1. RuCoNi6Si8 [Pm], Si-site Al (site 7 of 8), 1 of 16 replaced: HSE06 hybrid DFT DOS within ~0.4 eV of E_F 0.169 states/eV per atom
2. TaNbW2 [F-43m], Nb-site Zr, 1 of 8 replaced: vdW-DF-cx DOS within ~0.4 eV of E_F 0.737 states/eV per atom
3. RbVBr3 [P63/mmc], (10-10) surface, 6.3 Å film: DFT (PBEsol) maximum site-projected spin moment 2.472 Bohr magnetons
4. europium hexaboride [Pm-3m]: WC DOS within ~0.4 eV of E_F 0.523 states/eV per atom, spin polarisation in the vicinity of the Fermi level 91.79 %, maximum site-projected spin moment 6.873 Bohr magnetons